formula & space group & case & functional & result \\
\hline
trigonal Ge1 Mn1 O7 S1 & P3̄ & - & r2SCAN+rVV10 & B0 69 GPa \\
tetragonal Ru5 Sc4 W1 & P4/m & (110) surface & DFT-r2SCAN & E_surf 2.3 J m-2 \\
orthorhombic Al1 Mg1 Sc1 Se4 & Imma & - & DFT-r2SCAN & volume per atom 23 Å³ per atom \\
tetragonal Nb3 O10 Ru2 & P4₂/mnm & - & r2SCANh & computed band-gap energy 0.7 eV \\